[GGA-PBEsol] MnWO4 (manganese tungsten oxide) in P2/c, AFM stacking of FM (100) layers: magnetic moment = 0.00 μ_B/atom
[GGA-PBEsol] La4 O4 S1 Se1 in P2/m: cell parameter a = 6.984 angstrom, b-axis lattice constant = 4.030 angstrom, lattice parameter c = 6.985 angstrom, crystal density = 6.171 g cm⁻³, mean nearest-neighbour (NN) spacing = 2.520 angstrom, lattice angle β of the conventional cell = 90.05 deg
[r²SCAN] Mn-Co compound MnCo in P-6m2, ε_[0001] = +1.5%, uniaxial: volume = 10.2 Å3/atom
[PET-OMat-S (machine-learned potential)] RuCoSi4 in P4/mmm: GH = 44.91 GPa, Hill-averaged Young's modulus = 122.9 GPa, stiffness matrix element C11 = 204.5 GPa, stiffness matrix element C12 = 103.6 GPa, stiffness matrix element C13 = 152.1 GPa, stiffness matrix element C33 = 195.0 GPa